First-principles data

Formula; Space group; Method; Result
SnCu2Th2; P4/mbm, #127; derived from the RPA on the volume (on r2SCAN's orbitals); mass of Th per volume by the RPA 6.82 g/cm³
PtMgO3; R-3, #148; r²SCAN; formation energy -1.58 eV/atom
Al2VSe4; P-3m1; r2SCAN+rVV10; formation energy -1.01 eV/atom
Rh7Mg4P6; Im-3m, #229; r²SCAN; net magnetic moment 0.00 μB/atom